An I atom (in I3Si; bonded to Si, and to Ti of the surface; one of 2 alike) of reacted SiI4 (split into I3Si (on Ti) and I (on Ti)) on clean TiN(100) (surface coverage 0.86 nm⁻²) was studied in r²SCAN+rVV10 (remark: other products may be lower), where its d_I-Si equals 2.58 angstrom, its distance from adsorbate I to the bonded surface Ti atom equals 3.02 angstrom and its vertical distance above the highest heavy atom of the adsorbate-free surface equals 2.9 angstrom.